Simulation summary

TaN (P-6m2) (WC-type structure, under a constant hydrostatic tension of 2 GPa, in tension along [2-1-10], other stresses relaxed, stress and strain counted from the hydrostatic state) was studied in r2SCAN meta-GGA, where its frequency of the softest non-translational phonon mode in a small supercell under 20% tensile strain (negative values denote imaginary modes) equals 1.62 THz. Within r²SCAN with half a core hole, an O atom (neighbours Zn at 1.94 Å (which has 3 O), Zn at 2.03 Å (4 O), Zn at 2.04 Å (4 O), In at 2.10 Å (5 O); 1.7 Å from the defect) at an O vacancy (charge +2; the missing O was bonded to 1 In and 3 Zn; nearest metals Zn at 2.0 Å, Zn at 2.2 Å, Zn at 2.5 Å, In at 2.6 Å and Zn at 3.4 Å) in amorphous In-Zn mixed oxide with a molar In-to-Zn ratio of 1:1 (remark: such values missed their lab check; a learned potential made the glass) is found to have a defect-induced shift of the same atom's O K-edge onset of 0.38 eV and an O K-edge XAS spectral centroid relative to that of the same atom in the absence of the defect of 0.01 eV. Within r²SCAN-D4//ωB97X-D3(BJ), dissociative electron attachment to gas-phase SiH(NSi$_{2}$H$_{6}$) producing SiH⁻ and NSi$_{2}$H$_{6}$ (remark: not checked against measurements) is found to have a 0 K thermochemical threshold energy of 2.92 eV. Within transition-state theory on rev-vdW-DF2//r²SCAN+rVV10, the reaction SiH3CH3(g) → SiH2CH3* + H* (dissociative adsorption) at the two atoms of one dimer (bare Si and bare Si) on clean Si(001)-2×1, calculated in a cell of four dimers (slab model with a 1.18 nm² lateral cell) (remark: r2SCAN+rVV10 missed its lab check on barriers) is found to have a log10(k/s⁻¹) from the adsorbed state at 800 °C of 10.5 and a log10(k/s⁻¹) from the adsorbed state at 1000 °C of 10.8. Within ωB97M-V//ωB97X-D3(BJ), gaseous Ir(PH3) (name: (phosphine)iridium) (remark: not checked against measurements; a ground state's spin is unsure) is found to have an EA (adiabatic) of 0.52 eV and a vertical electron detachment energy of the anion of 0.56 eV. Within transition-state theory on RPBE with r²SCAN+rVV10's prefactor, a lone Ru adatom on Ru(0001) capped with one pseudomorphic Pd monolayer (remark: not checked against measurements; the added element's arrangement is assumed) is found to have a jump rate per path along the easiest diffusion direction at 25 °C of 2.3e+10 s⁻¹ and a jump rate per path along the easiest diffusion direction at 100 °C of 5.5e+10 s⁻¹. Within LAK on r²SCAN geometries, an O atom (bonded to 1 In, 1 Ga and 1 Zn at 1.80 to 2.11 Å) in amorphous phase of InGaZnO$_{4}$ (270 K/ps quench) (quenched sample no. 7, free of defects) (remark: such values missed their lab check; a learned potential made the glass) is found to have a ¹⁷O quadrupolar coupling constant C_Q of 3.59 MHz. the gas-phase dissociative electron attachment e⁻ + nOctSH → CH3CH2CH2CH2CH2CH2CH2CH2S⁻ + H (parent molecule: 1-octanethiol) was studied in ωB97M-V//ωB97X-D3(BJ) (remark: not checked against measurements), where its 0 K thermochemical threshold energy equals 1.70 eV. Within r²SCAN+rVV10 on rescaled rev-vdW-DF2 geometries, Ti in place of one Si atom 4.2 Å below the Si-terminated MnP-type RhSi(011) surface (axes b < a < c) (remark: the same calculation in rev-vdW-DF2 missed its lab check on pure metals) is found to have a reaction energy ΔE for host + Ti(s) → Ti-substituted host + Si(s) of 1.13 eV. The reaction O-[C5H15N2Si]* + Hf(NMe2)4 → O-Hf(NMe2)3* + [C5H15N2Si]NMe2 (Hf(NMe2)4 = tetrakis(dimethylamido)hafnium) at a full inhibitor layer of tris(dimethylamino)(methyl)silane (bound by SiMe(NMe2)3 + H* → SiC5H15N2* + C2H7N; 1.4 per nm²) on a-SiO$_{2}$ (4.1 OH/nm²) (1.45 nm² of surface per supercell) was studied in ωB97M-V//r²SCAN+rVV10 (remark: not checked against measurements; one patch of a glass that a learned potential made; the separated products may be too high; the slab has a lower form), where its overall reaction energy, separated reactants to separated products equals -0.20 eV. polar orthorhombic (Pca21) HfO2 ((101) film at +2% biaxial strain, single domain, axis 1 the long one and 3 along the polarization as counted from fluorite) was studied in DFT (PBEsol) (remark: not checked against measurements), where its elastic stiffness coefficient c44 (Voigt notation) equals 83 GPa, its elastic stiffness coefficient c55 (Voigt notation) equals 74 GPa and its elastic stiffness coefficient c66 (Voigt notation) equals 116 GPa. the elementary step BH$_{3}$* → BH$_{2}$* + H* on B-covered Mo(110) with 23.2 preadsorbed B atoms per nm² (slab area 1.12 × 10⁻¹⁴ cm² per cell) was studied in RPBE//rev-vdW-DF2, where its activation energy from the adsorbed reactant equals 0.10 eV, its apparent activation barrier, referenced to the gas-phase reactant equals -1.42 eV and its change in apparent activation energy relative to the clean surface, both measured from the gas phase equals 0.67 eV. the hydrolytic cleavage in water of the silicon–fluorine bond on a halogen-etched silicon surface modeled as a Si(SiH$_{3}$)$_{3}$–F cluster (microsolvated by 3 additional waters, in pure water, associative channel) was studied in r²SCAN-D4/SMD//B3LYP-D4 (remark: this method missed its lab check; the change with temperature is unreliable), where its log₁₀(k$_{TST}$/s⁻¹) per bond (pure H₂O, 80 °C) equals 1.5 and its log₁₀(k$_{TST}$/s⁻¹) per bond (pure H₂O, 160 °C) equals 1.9. Within DFT (PBEsol), Er-doped wurtzite GaN with Er on 8.33% of cation sites (stress-free, Ga$_{44}$Er$_{4}$N$_{48}$ SQS supercell, one configuration) (remark: not checked against measurements) is found to have an a-axis lattice constant of 3.232 Å and a unit-cell edge c of 5.218 Å. Within PBE0-D3(BJ)//ωB97X-D3(BJ), the gas-phase dissociative electron attachment e⁻ + HfF3(NMe2) → HfF3 + NMe2⁻ (remark: not checked against measurements) is found to have a 0 K thermochemical threshold energy of 3.58 eV. the reaction TeHF⁺(g) → TeH(g) + F⁺(g) was studied in ωB97M-V//ωB97X-D3(BJ) (remark: not checked against measurements), where its fragmentation energy at 0 K equals 11.63 eV.